formula, symmetry, system, theory, remark, result
(100) monoclinic Ta5Co surface, C2/m, 14.4 Å slab, DFT-PBEsol, -, surface energy σ 3.2 J m-2
kesterite-type Cu2ZnSnS4, -, "P on the S site, 1/16 substitution", DFT (LDA), doubtful: it includes the strain energy of another functional's geometry, substitution energy 1.3 eV
Mo3MnGa2C2, P3m1, "neutral N interstitial, 32-atom cell, from the pure elements", DFT-PBEsol, -, energy of formation 0.7 eV
Pt4CuGa, C2/m, "(110) surface, 10.8 Å film", DFT-HSE06, -, density of states N(E) averaged over approximately EF ± 0.2 eV 0.351 states/eV per atom
cubic AuInSn, F-43m, -, DFT-HSE06, doubtful, density of states N(E) averaged over approximately EF ± 0.4 eV 0.268 states/eV per atom
tetragonal LaCu2P2, I4/mmm, -, DFT-r2SCAN, -, atomic volume 17 Å^3/atom
trigonal ordered Cs0.5Li2.5Bi, P3m1, -, DFT (LDA), -, formation energy from the elements -0.5 eV atom⁻¹
Mg4IrCu2, -, "(0001) film, slab thickness of about 14 Å, indexed in the ordered cell, Mg atoms nearest the surface replaced with Al", DFT-r2SCAN, -, workfunction 4.5 eV
triclinic Sc2Bi3SbTe9, P1, "neutral antisite Sb on the Bi sublattice (site 3 of 3), 30-atom simulation cell", r²SCANh, -, computed largest spacing between adjacent energy levels near the Fermi level 1.376 eV; computed E_LUMO − E_HOMO 1.376 eV
tetragonal PtPd9Ag2, P4/mmm, "neutral Ag vacancy defect, 24-atom cell, chemical potentials of the pure elements", DFT-r2SCAN, -, energy of formation 1.5 eV
K2MnGeF6, R-3, "Al substituting for Ge, 1 in 4", r²SCAN+rVV10, -, maximum local spin moment 4.396 μB
Sr2SnO2S2, C2/m, -, DFT-HSE06, -, "computed direct gap Eg,dir 3.719 eV"
(010) monoclinic LaInO3 surface, P21/m, 6.1 Å slab, HISS+SOC, -, valence band maximum below the vacuum level 6.6 eV
SrCuMnGe2, I-4m2, "(100) surface, 8.4 Å film", DFT-r2SCAN, doubtful: it includes the strain energy of another functional's geometry, surface energy σ 1.2 J m-2
cubic HfMnIr2, Fm-3m, "neutral antisite Mn on the Ir sublattice, 32-atom simulation cell", DFT-r2SCAN, -, density of states N(E) averaged over approximately EF ± 0.4 eV 0.383 states/eV per atom; spin polarisation in the vicinity of the Fermi level 10.99 %; total spin moment per cell 43.6 μB; maximum local spin moment 4.161 μB
CdSn2S3, Imm2, -, rVV10, -, formation energy from the elements -0.6 eV atom⁻¹